Calculated properties

Cs2RbNbTe4 (I-42m) by r2SCAN+rVV10 shifted to the HSE06 gap => calculated absorption onset energy minus bandgap 0.02 eV, optical absorption edge at 10 μm⁻¹ (direct transitions only) 2.30 eV, coefficient of direct absorption for 589 nm light 6.2 per μm, ideal PCE at 0.5 μm absorber thickness (direct transitions only) 25.0 %
Au2P7 (C2/m) by r2SCAN shifted to the HSE06 gap => calculated absorption onset energy minus bandgap 0.48 eV, optical absorption edge at 10 μm⁻¹ (direct transitions only) 1.76 eV, coefficient of direct absorption for 589 nm light 17 per μm, ideal PCE at 0.5 μm absorber thickness (direct transitions only) 21.6 %
Cl8Hg2MnRb (P-1) by r2SCAN+U+rVV10 shifted to the HSE06 gap => calculated absorption onset energy minus bandgap 0.13 eV, optical absorption edge at 10 μm⁻¹ (direct transitions only) 3.01 eV, coefficient of direct absorption for 589 nm light 0.00 per μm, ideal PCE at 0.5 μm absorber thickness (direct transitions only) 13.0 %
Te4Y2Zn (Pnma) by r2SCAN shifted to the HSE06 gap with spin–orbit coupling => calculated absorption onset energy minus bandgap 0.69 eV, optical absorption edge at 10 μm⁻¹ (direct transitions only) 2.50 eV, coefficient of direct absorption for 589 nm light 1.2 per μm, ideal PCE at 0.5 μm absorber thickness (direct transitions only) 15.4 %
AlK6Na3Sb4 (P63/mmc) by r2SCAN+rVV10 shifted to the HSE06 gap => calculated absorption onset energy minus bandgap 0.19 eV, optical absorption edge at 10 μm⁻¹ (direct transitions only) 2.11 eV, coefficient of direct absorption for 589 nm light 9.5 per μm, ideal PCE at 0.5 μm absorber thickness (direct transitions only) 25.4 %
indium(III) sulfide (In2S3) (Cm) by r2SCAN+rVV10 shifted to the HSE06 gap => calculated absorption onset energy minus bandgap 0.45 eV, optical absorption edge at 10 μm⁻¹ (direct transitions only) 3.04 eV, coefficient of direct absorption for 589 nm light 0.00 per μm, ideal PCE at 0.5 μm absorber thickness (direct transitions only) 12.1 %
Ge2P3RbSi (Pmc21) by r2SCAN+rVV10 shifted to the HSE06 gap => calculated absorption onset energy minus bandgap 0.67 eV, optical absorption edge at 10 μm⁻¹ (direct transitions only) 2.79 eV, coefficient of direct absorption for 589 nm light 0.82 per μm, ideal PCE at 0.5 μm absorber thickness (direct transitions only) 12.6 %
O9P3Te (Cc) by r2SCAN shifted to the HSE06 gap => calculated absorption onset energy minus bandgap 1.68 eV, optical absorption edge at 10 μm⁻¹ (direct transitions only) 3.93 eV, coefficient of direct absorption for 589 nm light 0.00 per μm, ideal PCE at 0.5 μm absorber thickness (direct transitions only) 0.1 %
Ag2Rb2S4Th (C2/m) by r2SCAN+rVV10 shifted to the HSE06 gap => calculated absorption onset energy minus bandgap 0.52 eV, optical absorption edge at 10 μm⁻¹ (direct transitions only) 3.52 eV, coefficient of direct absorption for 589 nm light 0.00 per μm, ideal PCE at 0.5 μm absorber thickness (direct transitions only) 6.0 %
Po2SrTl2 (R-3m) by r2SCAN+rVV10 shifted to the HSE06 gap => calculated absorption onset energy minus bandgap 0.66 eV, optical absorption edge at 10 μm⁻¹ (direct transitions only) 2.34 eV, coefficient of direct absorption for 589 nm light 3.4 per μm, ideal PCE at 0.5 μm absorber thickness (direct transitions only) 14.2 %
KGdMgTe3 (Cmcm) by r2SCAN+rVV10 shifted to the HSE06 gap => calculated absorption onset energy minus bandgap 0.20 eV, optical absorption edge at 10 μm⁻¹ (direct transitions only) 2.76 eV, coefficient of direct absorption for 589 nm light 0.00 per μm, ideal PCE at 0.5 μm absorber thickness (direct transitions only) 11.2 %
F6KLiW (C2/c) by r2SCAN+U shifted to the HSE06 gap => calculated absorption onset energy minus bandgap 3.89 eV, optical absorption edge at 10 μm⁻¹ (direct transitions only) 6.69 eV, coefficient of direct absorption for 589 nm light 0.00 per μm, ideal PCE at 0.5 μm absorber thickness (direct transitions only) 1.1 %